Calculated properties

Calculations on Y3Ge4 (yttrium germanide) (Cmcm) with DFT (r2SCAN) yield a formation energy of -0.9 eV per atom.
Calculations on La4MgMo2O12 (P-1) with r²SCAN+U yield a formation energy of -3.1 eV per atom.
With DFT (r2SCAN), we obtain for Rh4GeAs3 (Pm) a formation energy of -0.6 eV per atom.
With r²SCAN+U, we obtain for RaMn23F48 (radium manganese fluoride) (P1) a formation energy of -3.0 eV per atom.
Calculations on CrZr2O6 (chromium zirconium oxide) (P-1) with r²SCAN+U yield a formation energy of -3.1 eV per atom.
With r²SCAN+D4, we obtain for 2H-niobium disulphide (P6_3/mmc) (no spin) a formation energy of -1.2 eV per atom. When NbS2 (phase not stated) is measured, the formation enthalpy is -356 kJ/mol (298.15 K).
Calculations on AuInSe2 (I-42d) with r²SCAN+rVV10 yield a formation energy of -0.3 eV per atom.
With r²SCAN+U, we obtain for Mg2FeAlTi2(PO4)6 (R3) a formation energy of -2.8 eV per atom.